[GW (G0W0 from PBE)] rhombohedral CsGeBr3 in R3m, +1% biaxial strain in the (0001) plane: calculated band gap = 2.74 eV
[r²SCAN] RbNaSe in F4̄3m, No. 216: calculated band gap = 2.28 eV
[LDA (VWN)] EuGa₄ in I4/mmm, No. 139, (001) plane strained biaxially by +1.5%: calculated band gap = 0.00 eV
[HSE06@PBE] phenacite-type Ge₃N₄: calculated band gap = 3.61 eV
[GGA-PBEsol] ScGaAl₂O₆ in R3, No. 146, (0001) plane strained biaxially by +3%: calculated band gap = 3.58 eV
[GW (G0W0 from PBE)] zinc-blende SiGe: calculated band gap = 0.99 eV [expt.: Si0.5Ge0.5 (alloy, amorphous): optical gap 1.43 eV (film, hydrogenated a-Si,Ge:H, about 50 at.% Ge, magnetron sputtered, Tauc plot)]
[HSE] CaRuO2Se in P4/mmm, at 15 GPa: calculated band gap = 0.00 eV
[PBE0@PBE] Hf₃SiO₈ in P2/m, No. 10, under 10 GPa pressure: calculated band gap = 5.76 eV
[GGA-PBE] Hf₄GeAlC₂ in P6̄m2, No. 187: calculated band gap = 0.00 eV
[GW (G0W0 from PBE)] LiGaBr4 in Cmmm, on the lattice of LiAlBr4: calculated band gap = 2.93 eV
[PBE0] MgHgI₄ in P4̄m2, No. 115: calculated band gap = 3.36 eV
[GW (G0W0 from LDA)] 2H-WSe₂, under 4 GPa pressure (remark: doubtful): calculated band gap = 1.09 eV [expt.: WSe2 (P63/mmc) at ambient pressure: band gap 1.16 eV (single crystal, indirect, photocurrent spectroscopy)]